DFT results

crystal & symmetry & case & functional & result \\
\hline
trigonal MoOs$_3$Al$_2$ & P$\bar{3}$m1 & - & r²SCAN+rVV10 & modulus of rigidity 149 GPa; Young modulus 381 GPa \\
(OF2)(PF5) & Pm & - & PBE0 & ΔH$_f$ -1.8 eV per atom \\
rhombohedral calcium magnesium dioxide & R$\bar{3}$m & temperature: 300, grain: 20 & DFT-r2SCAN & κ$_L$ along the highest-κ direction at 300 K (r2SCAN, BTE) 16.28 W/m·K; isotropic average of the lattice thermal conductivity tensor at 300 K without isotopic disorder (phonon Boltzmann equation, r2SCAN meta-GGA) 15.31 W/m·K; 4-phonon to total scattering rate ratio for heat-carrying modes (phonon BTE, r2SCAN, 300 K) 10.6 %; phonon mean free path at which the normalized cumulative κ$_L$ reaches 0.5 (BTE with r2SCAN, T = 300 K) 18.2 nm; κ$_L$ along a at 300 K (BTE, r2SCAN) 14.05 W/m·K; b-axis lattice thermal conductivity at 300 K from the Boltzmann transport equation with r2SCAN 14.05 W/m·K \\
Mg2Be4CO4 & I4/mmm & - & DFT-r2SCAN & modulus of rigidity 115 GPa; Young modulus 270 GPa \\